Calculated properties

| Crystal | Case | Theory | Remark | Result |
|---|---|---|---|---|
| pristine NiAl(110) | reaction MoO2Cl2 → MoOCl2* + O* at a full inhibitor layer of butanethiol (bound by BuSH → C4H9S* + ½ H2; 6.5 per nm²), A = 0.92 nm², P = 10 Pa | transition-state theory on optB88-vdW//r²SCAN+rVV10 | not checked against measurements; from a constrained structure, not a true saddle; includes a rearrangement of the surface; the inhibitors move aside, over an unknown barrier; the top may be a constrained point on the way into the layer; with estimated vibrations | log10 of the rate constant of the reaction from the adsorbed state in s⁻¹ (400 °C) -2.2 |
| amorphous HfO2 with 6.7 OH per nm² after the reaction O-H* + CoCp2 → O-Co(C5H5)* + CpH | reaction Co(C5H5)* + H2 → CoH(C5H5)* + H* (with that H on an atom that held the fragment), A = 1.19 nm², P = 10 Pa | transition-state theory on HSE06-D3(BJ)//r²SCAN+rVV10 | not checked against measurements; one patch of a glass that a learned potential made; the precursor's own reaction is doubtful; the reference surface relaxed to a lower form; with estimated vibrations | log10 of the rate constant of the reaction from the adsorbed state in s⁻¹ (250 °C) 2.3 |